DFT results

At the rev-vdW-DF2 level, a WSe2 6-layer with stacking sequence AbA/BcB/AbA/CaC/AbA/BcB (registry given bottom first, anions in caps) (remark: not checked against measurements; sensitive to the choice of valence shells) shows a spacing between the facing atomic planes of layers 1 and 2 (from the bottom) of 3.183 Å, a spacing between the facing atomic planes of layers 2 and 3 (from the bottom) of 3.182 Å, a spacing between the facing atomic planes of layers 3 and 4 (from the bottom) of 3.185 Å, a spacing between the facing atomic planes of layers 4 and 5 (from the bottom) of 3.183 Å and a spacing between the facing atomic planes of layers 5 and 6 (from the bottom) of 3.183 Å.
At the r2SCAN+rVV10 level, a 4-layer stack of MoSi2N4 in AbBcBbA CaAbAaC AbBcBbA BcCaCcB stacking (registry given bottom first, anions in caps) shows a spacing between the facing atomic planes of layers 1 and 2 (from the bottom) of 2.991 Å, a spacing between the facing atomic planes of layers 2 and 3 (from the bottom) of 2.988 Å and a spacing between the facing atomic planes of layers 3 and 4 (from the bottom) of 2.991 Å.
At the rev-vdW-DF2 level, a 6-layer stack of BN in Ab Bc Ca Ab Ca Ab stacking (registry given bottom first, anions in caps) (remark: not checked against measurements) shows a spacing between the facing atomic planes of layers 1 and 2 (from the bottom) of 3.272 Å, a spacing between the facing atomic planes of layers 2 and 3 (from the bottom) of 3.261 Å, a spacing between the facing atomic planes of layers 3 and 4 (from the bottom) of 3.260 Å, a spacing between the facing atomic planes of layers 4 and 5 (from the bottom) of 3.258 Å and a spacing between the facing atomic planes of layers 5 and 6 (from the bottom) of 3.269 Å.
At the r2SCAN+rVV10 level, a 4-layer stack of GaSe in AbbA BaaB AccA CaaC stacking (sites lettered from the bottom, anions in capitals) shows a spacing between the facing atomic planes of layers 1 and 2 (from the bottom) of 3.328 Å, a spacing between the facing atomic planes of layers 2 and 3 (from the bottom) of 3.295 Å and a spacing between the facing atomic planes of layers 3 and 4 (from the bottom) of 3.327 Å.
At the rev-vdW-DF2 level, a WS2 6-layer with stacking sequence AbA/BcB/AbA/CaC/AbA/BcB (registry given bottom first, anions in caps) (remark: not checked against measurements) shows a spacing between the facing atomic planes of layers 1 and 2 (from the bottom) of 3.051 Å, a spacing between the facing atomic planes of layers 2 and 3 (from the bottom) of 3.051 Å, a spacing between the facing atomic planes of layers 3 and 4 (from the bottom) of 3.051 Å, a spacing between the facing atomic planes of layers 4 and 5 (from the bottom) of 3.051 Å and a spacing between the facing atomic planes of layers 5 and 6 (from the bottom) of 3.052 Å.
At the rev-vdW-DF2 level, a 4-layer stack of WSi2N4 in AbBcBbA BcCaCcB CaAbAaC BcCaCcB stacking (registry given bottom first, anions in caps) (remark: not checked against measurements) shows a spacing between the facing atomic planes of layers 1 and 2 (from the bottom) of 2.997 Å, a spacing between the facing atomic planes of layers 2 and 3 (from the bottom) of 2.997 Å and a spacing between the facing atomic planes of layers 3 and 4 (from the bottom) of 2.996 Å.
According to rev-vdW-DF2, 6-layer MoS2 in AbA BcB CaC BcB CaC BcB stacking (registry given bottom first, anions in caps) (remark: not checked against measurements) has a spacing between the facing atomic planes of layers 1 and 2 (from the bottom) of 3.016 Å, a spacing between the facing atomic planes of layers 2 and 3 (from the bottom) of 3.015 Å, a spacing between the facing atomic planes of layers 3 and 4 (from the bottom) of 3.016 Å, a spacing between the facing atomic planes of layers 4 and 5 (from the bottom) of 3.016 Å and a spacing between the facing atomic planes of layers 5 and 6 (from the bottom) of 3.016 Å.